{"compound": "beta-Si₃N₄", "system": "Cr dopant on a Si site (CrSi), neutral defect with 2 unpaired electrons", "method": "DFT (r2SCAN)", "minimum principal value of the onsite force-constant tensor Φii of the chromium atom [eV/Å²]": 25.3, "Cr self-force constant in the principal direction of intermediate stiffness [eV/Å²]": 31.8, "largest eigenvalue of the on-site force-constant matrix of Cr [eV/Å²]": 33.9}
{"compound": "zinc blende BP", "space_group": "F-43m", "system": "Cr interstitial (Crᵢ), charge state q = 0", "method": "DFT (PBEsol)", "remark": "from a small supercell, whose images affect the defect strongly", "Cr self-force constant (same in all directions) [eV/Å²]": 25.4}